Calculated properties

PBEsol predicts that HgAlBSnO6 in R3 has a Debye characteristic temperature from elastic data of 264.0 K. r²SCAN predicts that In-site Mo (site 1 of 2) in InSb-IV in Cmcm, No. 63 (1 in 12) (remark: doubtful: it includes the strain energy of another functional's geometry) has a substitution energy of 2.13 eV. r²SCAN predicts that triclinic WBaN3 in P1, No. 1 has a calculated widest band gap in the vicinity of the Fermi level of 1.141 eV and a calculated energy gap between occupied and unoccupied states of 1.141 eV. HSE06 gives Fe-site Os (next to 7 Fe, 3 Ni and 4 P) in triclinic NiFe2P in P1, No. 1 (1 in 16) an electronic density of states near the Fermi level (within about 0.4 eV) of 0.316 states/eV per atom, a spin polarisation near the Fermi level of -29.24 %, a net spin magnetic moment per cell of 41.32 Bohr magnetons and a largest atomic spin magnetic moment of 3.123 Bohr magnetons. PBEsol predicts that a neutral Sr-on-Mn antisite in Sr2MnSi2O7 in P-421m (48-atom cell, from the pure elements) has an E_f of -2.59 eV. PBEsol predicts that a neutral U monovacancy in rock-salt UAs (32-atom cell) (remark: doubtful) has a net spin magnetic moment per cell of 32.14 Bohr magnetons. PBEsol gives a neutral Ga monovacancy (site 3 of 3) in tetragonal ordered In0.5Ga0.375Al0.125Se in P-42m, No. 111 (32-atom cell) an electronic density of states near the Fermi level (within about 0.4 eV) of 0.393 states/eV per atom. MVS gives an orthorhombic In2PtBa(110) slab in Cmcm, No. 63 (8.4 Å film) an electronic density of states near the Fermi level (within about 0.2 eV) of 0.495 states/eV per atom. HSE12s gives a neutral Zr-on-Ga antisite in Zr4CuGa in I422 (24-atom cell) an electronic density of states near the Fermi level (within about 0.4 eV) of 0.799 states/eV per atom. PBEsol+D3 predicts that neutral antisite Mg on the Ge sublattice in monoclinic Al2MgGeN4 in Pm, No. 6 (32-atom cell) has a net spin magnetic moment per cell of 2 Bohr magnetons and a largest atomic spin magnetic moment of 0.736 Bohr magnetons. r²SCAN gives a neutral interstitial O atom in monoclinic Pd6Sr2BSi in C2/m, No. 12 (30-atom cell) an electronic density of states near the Fermi level (within about 0.4 eV) of 0.352 states/eV per atom. PBEsol predicts that a tetragonal Cu4Pt5W(110) slab in P4/mmm, No. 123 (3.9 Å film) has a work function φ of 5.34 eV. SevenNet-l3i5 (machine-learned potential) gives Al-site Cd in trigonal Al2Cu4Ti3 in P-3m1, No. 164 (1 in 8) a substitution energy of 0.90 eV. HSE06 gives a monoclinic ordered In0.2Ga0.6Al0.2Sb(010) slab in Cm, No. 8 (4.4 Å film) a mean distance to the closest neighbouring atom of 2.632 Å, a distance between the top and bottom atomic planes of the slab of 3.001 Å and a shortest interatomic distance of 2.606 Å. HSE06 gives tetragonal Ni2PtCo in P4mm, No. 99 a calculated energy band gap of 0.00 eV. WC gives Ca3Ni2Ga3 in P21/m an electronic density of states near the Fermi level (within about 0.4 eV) of 0.637 states/eV per atom.